Computed values

Formula  Space group  Functional  Cell volume per atom [A^3/atom]
magnesium oxalate  P21/c  r2SCAN+rVV10  9.8